## β-Si3N4(0001) with 6.0 NH2 and 6.0 NH per nm², band of the antisymmetric N-H stretch of NH2 bonded to Mo (one mode per cell) at the reacting site after the step N-MoCl4* + NH3 → N-MoCl3(NH2)* + HCl (earlier: MoCl5 binds at N-H and loses Cl as HCl; one surface proton had also moved), 1.5 nm² cell
rev-vdW-DF2 results
remark: such values missed their lab check in r2SCAN+rVV10; the product may have lower forms
harm. freq.: 3468 cm⁻¹

## cleavage of HCl* to Cl* + H* on Rh(111) with a preadsorbed I adlayer of areal density 6.0 nm⁻², in-plane cell area 1.01 nm²
RPBE//rev-vdW-DF2 results
remark: not checked against measurements
surface reaction energy ΔE, each adsorbate in its own cell: -0.32 eV

## porous methylated silica glass (SiCOH) containing two CH3 groups per three Si (modeled by Si$_{27}$C$_{18}$O$_{45}$H$_{54}$), reaction Si-O + HCl → Si-Cl + H-O of one molecule with one Si-O bond, saddle-point configuration for one bond chosen for a low-lying TS, originally 1.63 Å long, with target Si attached to 3 O and 1 C and departing O to 2 Si at 144° relative to the bond
r²SCAN+rVV10 results
remark: the glass is a bond-switching model
Bader charge on the attacked Si atom: 3.05 e
q$_{Bader}$(leaving O): -1.52 e
Bader charge of the chlorine from the molecule: -0.74 e
net atomic charge of the transferred H from Bader analysis: 0.66 e

## amorphous indium zinc oxide with an atomic In:Zn ratio of 5:1, In atom (with a share of the trapped electrons; neighbours O at 2.13, 2.25, 2.26 and 2.40 Å; nearest metal In at 2.89 Å; 1.94 Å from the defect) at an O vacancy holding one H (charge -1; as H on metal; the missing O was bonded to 3 In; nearest metals In at 1.9 Å, In at 2.0 Å, In at 2.4 Å, In at 2.7 Å and Zn at 4.0 Å)
HSE06 ΔSCF on r²SCAN geometries results
remark: not checked against measurements; a learned potential made the glass; the structure isn't a minimum in HSE06; it may ionize in a larger cell; metals trap two of the electrons, and in HSE06 such forms are almost never as stable as charge +1; without the cell's charged background, about 0.2 eV higher per unit of positive charge
indium 3d core-level binding energy minus its mean value in the film without defects: -0.47 eV